First-principles data

rev-vdW-DF2 gives the H_Nb defect 4.6 Å below the Nb(110) surface (H at the vacancy edge, cost of creating the vacancy included) a vertical position of H above the clean surface's outermost atoms of -5.57 angstrom, a H offset from the lattice site of 1.39 angstrom, a shortest H–Nb distance of 1.96 angstrom, a Bader charge of the hydrogen atom of -0.52 e and a largest shift in a host atom's position of 0.13 angstrom.